Within PBEsol, a (100) slab of HfTi2 (≈7-Å-thick layer, film plane {111} in the underlying cubic frame, outermost Ti exchanged for Nb) is found to have a near-Fermi-level density of states (DOS, window half-width ≈ 0.2 eV) of 1.509 states/eV per atom.
The (10-10) surface of Mn3Ni6InGa2 (P-3m1) (3.6 Å film) was studied in PBE, where its near-Fermi-level density of states (DOS, window half-width ≈ 0.2 eV) equals 0.565 states/eV per atom and its maximum site-projected spin moment equals 3.695 μ_B.
Within LDA, a 2D sheet of CuSnS2 (#99) (number of layers: 2) (remark: doubtful) is found to have a near-Fermi-level density of states (DOS, window half-width ≈ 0.2 eV) of 0.419 states/eV per atom.
Within LDA, a (100) slab of ordered W0.5Mo0.5Si2 (~8 Å slab cut parallel to {001} of the tetragonal parent structure, with Al occupying the outermost Si sites) is found to have a near-Fermi-level density of states (DOS, window half-width ≈ 0.2 eV) of 0.785 states/eV per atom.
a GeSiC(11-20) slab (#156) (8.3 Å thick) was studied in PBEsol, where its near-Fermi-level density of states (DOS, window half-width ≈ 0.2 eV) equals 0.325 states/eV per atom.
The (100) surface of CaZn2Ge2 (P4/nmm) (8.5 Å film) was studied in PBEsol, where its near-Fermi-level density of states (DOS, window half-width ≈ 0.2 eV) equals 0.312 states/eV per atom.
an ordered PtGe0.5Si0.5(010) slab (#26) (18.1 Å thick) was studied in rev-vdW-DF2, where its near-Fermi-level density of states (DOS, window half-width ≈ 0.2 eV) equals 0.412 states/eV per atom.
a FeB-type TiSi(100) slab (#62) (6.5 Å thick) was studied in LDA (remark: doubtful), where its near-Fermi-level density of states (DOS, window half-width ≈ 0.2 eV) equals 0.552 states/eV per atom.